{"compound": "V6Ga2C", "space_group": "I4/mmm", "method": "DFT (r2SCAN)", "reflectivity at 450 nm [%]": 52, "reflectivity at 550 nm [%]": 53, "reflectivity at 633 nm [%]": 55, "reflectivity at 650 nm [%]": 56}
{"compound": "RuRhIn2", "space_group": "Fm-3m", "method": "DFT (r2SCAN)", "reflectivity at 450 nm [%]": 43, "reflectivity at 550 nm [%]": 49, "reflectivity at 633 nm [%]": 52, "reflectivity at 650 nm [%]": 49}
{"compound": "Y4PtAg3", "space_group": "P4/mmm, #123", "method": "DFT (r2SCAN)", "reflectivity at 450 nm [%]": 33, "reflectivity at 550 nm [%]": 40, "reflectivity at 633 nm [%]": 52, "reflectivity at 650 nm [%]": 55}
{"compound": "Ti9In2Ga", "space_group": "P4/mmm, #123", "method": "DFT (r2SCAN)", "reflectivity at 450 nm [%]": 50, "reflectivity at 550 nm [%]": 57, "reflectivity at 633 nm [%]": 63, "reflectivity at 650 nm [%]": 63}
{"compound": "HfTaMn", "space_group": "I4mm, #107", "method": "DFT (r2SCAN)", "reflectivity at 450 nm [%]": 61, "reflectivity at 550 nm [%]": 53, "reflectivity at 633 nm [%]": 56, "reflectivity at 650 nm [%]": 56}
{"compound": "Mg3Rh4Ga", "space_group": "R-3m", "method": "DFT (r2SCAN)", "reflectivity at 450 nm [%]": 50, "reflectivity at 550 nm [%]": 51, "reflectivity at 633 nm [%]": 53, "reflectivity at 650 nm [%]": 53}
{"compound": "Sc2AgAl8", "space_group": "P4/mmm, #123", "method": "DFT (r2SCAN)", "reflectivity at 450 nm [%]": 62, "reflectivity at 550 nm [%]": 60, "reflectivity at 633 nm [%]": 54, "reflectivity at 650 nm [%]": 53}
{"compound": "TaNb2", "space_group": "Cmmm, #65", "method": "DFT (r2SCAN)", "reflectivity at 450 nm [%]": 52, "reflectivity at 550 nm [%]": 47, "reflectivity at 633 nm [%]": 51, "reflectivity at 650 nm [%]": 53}
{"compound": "Ta6Mo2Rh", "space_group": "C2/m, #12", "method": "DFT (r2SCAN)", "reflectivity at 450 nm [%]": 59, "reflectivity at 550 nm [%]": 62, "reflectivity at 633 nm [%]": 63, "reflectivity at 650 nm [%]": 63}
{"compound": "VMnRuGa", "space_group": "F-43m, #216", "method": "DFT (r2SCAN)", "reflectivity at 450 nm [%]": 54, "reflectivity at 550 nm [%]": 55, "reflectivity at 633 nm [%]": 59, "reflectivity at 650 nm [%]": 60}
{"compound": "La2Cu7Al", "space_group": "P-4m2, #115", "method": "DFT (r2SCAN)", "reflectivity at 450 nm [%]": 54, "reflectivity at 550 nm [%]": 60, "reflectivity at 633 nm [%]": 66, "reflectivity at 650 nm [%]": 68}
{"compound": "Pd8ZnP2", "space_group": "C2/m", "method": "DFT (r2SCAN)", "reflectivity at 450 nm [%]": 53, "reflectivity at 550 nm [%]": 54, "reflectivity at 633 nm [%]": 57, "reflectivity at 650 nm [%]": 58}
{"compound": "Ca6Pt5", "space_group": "Immm, #71", "method": "DFT (r2SCAN)", "reflectivity at 450 nm [%]": 54, "reflectivity at 550 nm [%]": 65, "reflectivity at 633 nm [%]": 68, "reflectivity at 650 nm [%]": 69}
{"compound": "TbH3", "space_group": "Fm-3m, #225", "method": "DFT (r2SCAN)", "reflectivity at 450 nm [%]": 39, "reflectivity at 550 nm [%]": 39, "reflectivity at 633 nm [%]": 42, "reflectivity at 650 nm [%]": 42}
{"compound": "YRuPd2B", "space_group": "P4/mmm, #123", "method": "DFT (r2SCAN)", "reflectivity at 450 nm [%]": 53, "reflectivity at 550 nm [%]": 56, "reflectivity at 633 nm [%]": 52, "reflectivity at 650 nm [%]": 51}
{"compound": "V2PdGa", "space_group": "P4/mmm, #123", "method": "DFT (r2SCAN)", "reflectivity at 450 nm [%]": 54, "reflectivity at 550 nm [%]": 53, "reflectivity at 633 nm [%]": 49, "reflectivity at 650 nm [%]": 50}
{"compound": "TiSnSe3", "space_group": "P21/m, #11", "method": "r²SCAN+rVV10", "reflectivity at 450 nm [%]": 38, "reflectivity at 550 nm [%]": 34, "reflectivity at 633 nm [%]": 34, "reflectivity at 650 nm [%]": 35}
{"compound": "Au4AlP10", "space_group": "R3m, #160", "method": "DFT (r2SCAN)", "reflectivity at 450 nm [%]": 42, "reflectivity at 550 nm [%]": 40, "reflectivity at 633 nm [%]": 37, "reflectivity at 650 nm [%]": 38}
{"compound": "Sc6Sn2P", "space_group": "P-62m, #189", "method": "DFT (r2SCAN)", "reflectivity at 450 nm [%]": 41, "reflectivity at 550 nm [%]": 46, "reflectivity at 633 nm [%]": 49, "reflectivity at 650 nm [%]": 49}
{"compound": "Au8Sn2Ge", "space_group": "C2/m, #12", "method": "DFT (r2SCAN)", "reflectivity at 450 nm [%]": 64, "reflectivity at 550 nm [%]": 73, "reflectivity at 633 nm [%]": 76, "reflectivity at 650 nm [%]": 76}
{"compound": "Zr4SnC3", "space_group": "P63/mmc", "method": "DFT (r2SCAN)", "reflectivity at 450 nm [%]": 47, "reflectivity at 550 nm [%]": 50, "reflectivity at 633 nm [%]": 52, "reflectivity at 650 nm [%]": 52}
{"compound": "MgNbIrCu", "space_group": "F-43m, #216", "method": "DFT (r2SCAN)", "reflectivity at 450 nm [%]": 53, "reflectivity at 550 nm [%]": 55, "reflectivity at 633 nm [%]": 61, "reflectivity at 650 nm [%]": 62}
{"compound": "Mo2Ni6Cu", "space_group": "P42/mnm, #136", "method": "DFT (r2SCAN)", "reflectivity at 450 nm [%]": 67, "reflectivity at 550 nm [%]": 65, "reflectivity at 633 nm [%]": 62, "reflectivity at 650 nm [%]": 62}
{"compound": "MgNi2Ga2", "space_group": "P4/mbm, #127", "method": "DFT (r2SCAN)", "reflectivity at 450 nm [%]": 44, "reflectivity at 550 nm [%]": 57, "reflectivity at 633 nm [%]": 58, "reflectivity at 650 nm [%]": 58}